[DFT-HSE06] Ti3La2Na2O10 in I4/mmm, #139: computed energy band gap = 3.7 eV; vs observed: band gap 3.5 eV (powder)
[DFT-r2SCAN] SnCo8Sc3 (10-11) in R3m, #160: surface energy σ = 1.9 J/m2
[r2SCAN+rVV10] SnZnSrSe4 (110) in Ama2, #40: valence band maximum below the vacuum level = 6.2 eV
[the RPA on the spins' coupling (on r2SCAN+U's orbitals)] MnCdTe2 in R3m, #160: RPA energy difference ΔE = E(AFM) − E(FM) = -23 meV per magnetic atom, exchange coupling J through a single anion (RPA) = -5.8 meV
[DFT-r2SCAN] Ta2Ti4C5 in C2/m, #12: E_form = -1.0 eV per atom
[DFT-HSE06] AgSbTe in Pnma, #62: computed min. direct gap = 0.15 eV, bandgap calculated with spin–orbit coupling (SOC) = 0.00 eV
[DFT-r2SCAN] ScAsO3 in R3m, #160: magnetic moment per atom = 0.0 μB per atom
[DFT-r2SCAN] Cr3Sr4O10 in I4/mmm, #139: largest site-resolved magnetic moment = 1.71 μB, volume magnetization μ0M = 0.00 T, magnitude of the spin polarisation of the Fermi-level density of states = 0.00 %
[DFT-r2SCAN] Al2Pt5Y in I4/mmm, #139: V/N = 16 Å³ per atom
[DFT-HSE06] HgLi2GeSe2S2 in C2, #5: computed min. direct gap = 2.27 eV, bandgap calculated with spin–orbit coupling (SOC) = 2.19 eV
[r2SCAN+rVV10] ordered Cd0.8Zn0.2S in R3m, #160: V/N = 24 Å³ per atom
[DFT-r2SCAN] MgPdBe4 in F-43m: B0 = 129 GPa
[the RPA on formation and cohesion (on r2SCAN's orbitals)] AsSe2 in C2 (remark: from grey As): RPA-calculated E_form = -0.11 eV per atom
[DFT-r2SCAN] ScBi3O6 in R-3, #148: relative mass loss Δm/m0 for the first O2 release step = 9.4 %
[r2SCAN+U] VAl2O5 in C2/c, #15: largest site-resolved magnetic moment = 0.80 μB, volume magnetization μ0M = 0.00 T, energy gain of the FM state over the most stable alternative spin configuration = -2.1 meV per magnetic atom
[r2SCAN+rVV10] Bi16O25 in I-42m, (211) surface (remark: perhaps lowered by a distortion): surface energy σ = 0.6 J/m2